Simulation summary

beta-H2CoO2, nanosheet, 3 layers by r²SCAN+rVV10 → DOS near E_F (about ±0.2 eV) 1.006 states/eV per atom, spin polarisation near the Fermi level -100 %, maximum local spin moment 2.707 μB
V2MoSe6 (C2/m), sheet, 1 layer by r²SCAN+D3(BJ) (remark: doubtful: the average over energy may be far from the value at the Fermi level itself, and can even change the other way) → DOS near E_F (about ±0.2 eV) 0.298 states/eV per atom
Zr2PS2 (No. 166), nanosheet, 2 layers by LDA → DOS near E_F (about ±0.2 eV) 0.397 states/eV per atom
Ti2V2Mn (No. 139) by HSE06 → DOS near E_F (about ±0.2 eV) 0.617 states/eV per atom
(11-20) AgCuZn2 surface (No. 166), 4.1 Å film by r2SCAN (remark: doubtful) → DOS near E_F (about ±0.2 eV) 0.381 states/eV per atom
(101) PdZnIn4 surface (No. 123), 14.8 Å film by EV93 → DOS near E_F (about ±0.2 eV) 0.422 states/eV per atom
(11-20) Ti3TaC2N2 surface (No. 166), 6.1 Å film by r2SCAN → DOS near E_F (about ±0.2 eV) 0.476 states/eV per atom
(10-11) BaCu4P2 surface (No. 166), 3.4 Å film by r²SCAN+SOC → DOS near E_F (about ±0.2 eV) 0.371 states/eV per atom
(100) Ti2TaGe2 surface (No. 127), 13.5 Å film by r²SCAN+D3(BJ)-ATM → DOS near E_F (about ±0.2 eV) 0.702 states/eV per atom
(010) Ca2AgCu2 surface (No. 15), 5.6 Å film by HSE06 (remark: doubtful) → DOS near E_F (about ±0.2 eV) 0.390 states/eV per atom
TaIr2Cu (I4/mmm), (100) surface, 5.9 Å film by HSE06 → DOS near E_F (about ±0.2 eV) 0.453 states/eV per atom
(110) Sn3Te surface (No. 123), 12.3 Å film by LDA (remark: doubtful) → DOS near E_F (about ±0.2 eV) 0.489 states/eV per atom